Computed values

According to r2SCAN meta-GGA, an O atom (bonded to 2 Ga and 1 Zn; 2.78 Å from the defect) at interstitial H (charge -1; as a hydroxyl; nearest metals Zn at 2.5 Å, In at 2.7 Å, Zn at 2.7 Å, Ga at 3.0 Å and Zn at 3.2 Å) in InGaZnO₄ (amorphous, low density, 5.24 g/cm³) (remark: not checked against measurements; a learned potential made the glass; metals trap two of the electrons, and in HSE06 such forms are almost never as stable as charge +1; includes a lasting rearrangement of the glass; without the cell's charged background, about 0.2 eV higher per unit of positive charge; with the core hole its sign may differ) has an O 1s binding energy shift in the initial-state approximation, relative to the O mean in the pristine film of 0.09 eV and a change in the atom's initial-state O 1s binding energy on introducing the defect of 0.04 eV. At the HSE06 hybrid DFT level, a B_Si center in low quartz (SiO₂) (remark: a lower state may be missing; the carriers may be the host's own; a charge may not be stable; the host's gap may be too narrow; not checked against measurements) shows a (0/+3) level relative to the valence band maximum of 0.74 eV and a (0/+3) level's depth below the conduction band minimum of 7.08 eV. At the r2SCAN+rVV10 level, SiMe3(NMe2) adsorbed on bare NiSi(010), in the setting Pnma, whose b is the shortest axis (coverage 0.89 per nm², intact) (remark: the thin slab distorts; the surface is metastable, as it has a lower form) shows a net Bader charge of the adsorbate of -0.09 e and a ΔWF on adsorption of -1.53 eV. According to r2SCAN-D4//ωB97X-D3(BJ), the gas-phase dissociation Ti(SH)3 → Ti(SH)2 + SH (remark: not checked against measurements) has a 0 K bond dissociation energy of 3.51 eV. At the r2SCAN+rVV10//PBE0-D3(BJ) level, the gas-phase reaction MoO3 → MoO2 + O (remark: not checked against measurements) shows an enthalpy of reaction at 298 K of 596.4 kJ/mol. At the ωB97M-V/SMD//B3LYP-D4 level, the aqueous cleavage of the B-F bond of [BF3-F]⁻ by acid hydrolysis with H3O⁺ (3 further explicit waters, etchant at 1 mol/L, direct path with no adduct) (remark: this method missed its lab check) shows an overall free-energy barrier ΔG‡ (25 °C, largest climb from the reactants or any earlier minimum) of 119.3 kJ/mol, a log10 of the per-bond transition state theory rate in s⁻¹ at 25 °C in 1 M etchant of -8.1 and a log_10 of the per-bond second-order Eyring rate constant (M⁻¹ s⁻¹) at 25 °C in the dilute limit of -8.1. At the r2SCAN meta-GGA level, C on S's site next to interstitial H in 2H-MoS2 (space group P63/mmc) (2H polytype, at the measured lattice, charge -1, C3v symmetry, local vibrational mode: the 5th highest of 5, mostly of atoms other than the defect's H and C, in a phonon gap) (remark: its lab check passed, but had no case like this) shows a vibrational frequency in the harmonic approximation of 248 1/cm. According to r2SCAN on r2SCAN+rVV10 geometries, an N atom (bonded to 2 C) of intact adsorbed 1,2,4-triazole on Mo(110), with half a layer of O in threefold hollows (2×1) (coverage 0.89 per nm²) has a Bader charge on N in the ground state of -1.24 e, a net Bader charge of the core-ionized nitrogen atom, core-hole charge included of -1.15 e and an increase in the adsorbate's Bader electron population with the core hole (an overestimate of the charge transfer) of 0.59.